Simulation summary

monoclinic O₂Zr (#14), yttrium–chlorine complex (Y_Zr–Cl_O), charge +1, spin 1/2, on the O site with 3 Zr at a mean 2.09 Å, about C1 symmetry, nucleus: O with 4 Zr at 2.17 to 2.28 Å, 2.82 Å from the atom with the most spin / r²SCAN on HSE06 geometries (remark: this charge is never the stable one; in a test radical the isotropic part was over 25% off the all-electron value) / isotropic ¹⁷O hyperfine coupling a -5.78 MHz / axial ¹⁷O hyperfine coupling b (A∥ = a + 2b) -4.83 MHz
HfZrO4 (Pc), S on O's site, polar orthorhombic phase, Hf and Zr in alternate (001) planes, charge +3, spin 1/2, on the O site with 2 Hf and 1 Zr at a mean 2.11 Å, about C1 symmetry, nucleus: O with 2 Hf at 2.11 to 2.43 Å and 2 Zr at 2.24 to 2.27 Å, 2.54 Å from the atom with the most spin / r²SCAN on HSE06 geometries (remark: this charge is never the stable one; in a test radical the isotropic part was over 25% off the all-electron value) / isotropic ¹⁷O hyperfine coupling a -9.39 MHz / axial ¹⁷O hyperfine coupling b (A∥ = a + 2b) -4.32 MHz
monoclinic HfO₂, sulfur–calcium complex (S_O–Ca_Hf), charge -1, spin 1/2, on the O site with 3 Hf at a mean 2.08 Å, about C1 symmetry, nucleus: O with 3 Hf at 2.09 to 2.20 Å and 1 Ca at 2.35 Å, 2.94 Å from the atom with the most spin / HSE06 (remark: this charge is never the stable one) / isotropic ¹⁷O hyperfine coupling a -13.6 MHz / axial ¹⁷O hyperfine coupling b (A∥ = a + 2b) -5.47 MHz / quadrupole coupling eQVzz/h of ¹⁷O 0.65 MHz / field-gradient asymmetry η 0.31 / net spin on the atom (in its Voronoi cell) 0.037 electrons / net s spin on the atom (in its PAW sphere) 0.002 electrons
corundum (Al₂O₃), lanthanum–carbon complex (La_Al–C_O), charge -1, spin 1/2, about C1 symmetry, nucleus: O with 4 Al at 1.84 to 2.04 Å, 2.68 Å from the atom with the most spin / HSE06 / isotropic ¹⁷O hyperfine coupling a -22.6 MHz / axial ¹⁷O hyperfine coupling b (A∥ = a + 2b) -5.87 MHz / quadrupole coupling eQVzz/h of ¹⁷O 2.81 MHz / field-gradient asymmetry η 0.49 / net spin on the atom (in its Voronoi cell) 0.038 electrons / net s spin on the atom (in its PAW sphere) 0.003 electrons
β-Ga2O3 (C2/m), Zn on Ga's site next to interstitial Li, charge +1, spin 1/2, on the Ga site with 4 O at a mean 1.84 Å, about C1 symmetry, nucleus: O with 3 Ga at 1.88 to 2.03 Å, 2.31 Å from the atom with the most spin / r²SCAN on HSE06 geometries (remark: in a test radical the isotropic part was over 25% off the all-electron value) / isotropic ¹⁷O hyperfine coupling a -73.5 MHz / axial ¹⁷O hyperfine coupling b (A∥ = a + 2b) -53.7 MHz